Calculations on the reaction AsH3(g) → AsH2* + H* (dissociative adsorption) at the two atoms of one dimer (bare Ge and bare Ge) on clean Ge(001)-2×1 with −3.0% in-plane biaxial strain (A = 2.41 nm² per surface cell) with HSE06-D3(BJ)//r²SCAN+rVV10 (remark: not checked against measurements) yield an E_ads before reaction (negative = bound) of -1.00 eV and an energy change on going from the separated reactants to the product of -1.83 eV.
With HSE06-D3(BJ)//r²SCAN+rVV10, we obtain for the reaction Si3H8(g) + H* → Si2H5* + SiH4(g) (exchange with a surface group; the molecule's Si atom gives one of its own H atoms to the leaving group, and takes the surface's) at a surface Si atom on (111)-oriented Si surface capped with H atoms (in-plane supercell area of 1.15 nm²) (remark: not checked against measurements) an adsorption energy E_ads of the reactant (negative = exothermic) of -0.46 eV, a final-state energy with the by-product desorbed, referenced to the isolated reactants of -0.53 eV, a reaction energy ΔE from non-interacting reactants to adsorbed products, desorption not included of -0.79 eV and an energy required to desorb the gaseous product of 0.26 eV.
Calculations on the reaction CH3(g) + H* → CH4(g) (abstraction by a radical) at a surface Al atom on H-covered AlN(0001) (H on three top atoms in four, 1.00 nm² cell) with RPBE//r²SCAN+rVV10 (remark: not checked against measurements) yield an E_ads before reaction (negative = bound) of -0.53 eV, an energy change on going from the separated reactants to the separated products of -1.15 eV, a product-complex energy relative to the separated reactants (products adsorbed, not yet desorbed) of -1.13 eV and a ΔE_des of the gaseous product of -0.02 eV.
With RPBE//r²SCAN+rVV10, we obtain for the reaction AsH3(g) → AsH2* + H* (dissociative adsorption) at the two atoms of one dimer (bare Ge and bare Ge) on clean Si(001)-(2×1) (A = 2.36 nm² per surface cell) (remark: not checked against measurements; the adsorbed state is at another site) an E_ads before reaction (negative = bound) of -0.38 eV.
With HSE06-D3(BJ)//r²SCAN+rVV10 with a ωB97M-V cluster correction, we obtain for the etch step (*O)2GeF2 + HF(g) → (*O)GeF3 + *OH (HF breaking the Ge-O back bond; once the site has reacted with 1 HF; Ge in place of the reacting Si atom) on α-cristobalite SiO2(101) with 4.9 single silanols per nm² (1.63 nm² cell) (remark: not checked against measurements) an adsorption energy E_ads before reaction (negative = exothermic) of -0.60 eV and an E_rxn (product minus isolated reactants) of -0.22 eV.
Calculations on the reaction O-H* + Ir(acac)3 → O-Ir(acac)2* + Hacac (first ligand exchange) on hydroxyl-terminated α-Al2O3(0001), 15.3 bridging OH per nm² (A = 1.37 nm² per surface cell) with RPBE//r²SCAN+rVV10 (remark: not checked against measurements; a structure isn't fully relaxed) yield an E_ads before reaction (negative = bound) of 2.15 eV, an energy change on going from the separated reactants to the separated products of 3.04 eV, an overall reaction energy at the best site found, separated reactants to separated products of 2.50 eV and a product-complex energy relative to the separated reactants (products adsorbed, not yet desorbed) of 3.41 eV.
Calculations on the etch step (*C)3SiH + I(g) → (*C)3Si• + HI(g) (I• taking H) on H/4H-SiC(0001) at a coverage of one H on every surface Si site (simulation cell of 0.98 nm²) with rev-vdW-DF2//r²SCAN+rVV10 (remark: not checked against measurements; on the hexagonally stacked one of this polytype's two terraces; without the halogen atom's spin-orbit coupling) yield an adsorption energy E_ads before reaction (negative = exothermic) of -0.45 eV and a ΣE(isolated products) − ΣE(isolated reactants) of 0.47 eV.
Calculations on the reaction N-H* + SiH3(NSi2H6) → N-SiH2(NSi2H6)* + H2 (first ligand exchange) on NH2/NH-terminated β-Si3N4(0001) (6.0 NH2 nm⁻², 6.0 NH nm⁻²) (A = 1.50 nm² per surface cell) with ωB97M-V//r²SCAN+rVV10 (remark: not checked against measurements) yield an E_ads before reaction (negative = bound) of -0.55 eV, an energy change on going from the separated reactants to the separated products of -0.78 eV, an overall reaction energy at the best site found, separated reactants to separated products of -0.99 eV and a product-complex energy relative to the separated reactants (products adsorbed, not yet desorbed) of -0.73 eV.
With rev-vdW-DF2//r²SCAN+rVV10, we obtain for the reaction O-H* + Si2Cl6 → O-Si(SiCl3)Cl2* + HCl (first ligand exchange; SiCl3 = trichlorosilyl) on hydroxylated m-HfO2(-111) (2.3 terminal OH nm⁻², 2.3 bridging OH nm⁻²) (A = 1.31 nm² per surface cell) (remark: not checked against measurements) an E_ads before reaction (negative = bound) of -1.25 eV, an energy change on going from the separated reactants to the separated products of -1.24 eV, a product-complex energy relative to the separated reactants (products adsorbed, not yet desorbed) of -1.80 eV and a ΔE_des of the gaseous product of 0.56 eV.
Calculations on the reaction O-ZnEt* + H2O → O-Zn(OH)* + C2H6 (co-reactant's ligand exchange; following O-H* + ZnEt2 → O-ZnEt* + C2H6; the grafted Zn is bonded to one O and one OH of the surface) on bixbyite In2O3(111) ALD starting surface with 3.4 bridging hydroxyls (OH) per nm² (A = 1.78 nm² per surface cell) with r²SCAN+rVV10 (remark: not checked against measurements) yield an E_ads before reaction (negative = bound) of -1.09 eV, an energy change on going from the separated reactants to the separated products of -0.47 eV, an overall reaction energy at the best site found, separated reactants to separated products of -0.68 eV, a product-complex energy relative to the separated reactants (products adsorbed, not yet desorbed) of -0.87 eV and a ΔE_des of the gaseous product of 0.40 eV.